Simulation summary

crystal & symmetry & case & functional & remark & result \\
\hline
monoclinic Mo$_{3}$NbC$_{2}$N$_{2}$ & Pm & - & LDA (VWN) & - & density of states within about 0.2 eV of the Fermi energy 0.258 states/eV per atom \\
Ti5SiN8 & F-43m & -2% biaxial strain in the (001) plane & DFT (PBEsol) & doubtful: the gap is so narrow that the bands may be inverted & hole conductivity effective mass (directional harmonic mean) 0.540 m₀ \\
Ga6Al2P7As & P3m1 & +2.25% biaxial strain in the (0001) plane & GFN1-xTB (tight binding) & - & average volume per atom 23 Å^3/atom \\
YScTa2O8 & P2 & - & DFT-LDA & - & mean distance between the scandium site and the 8 closest atoms 2.311 Å \\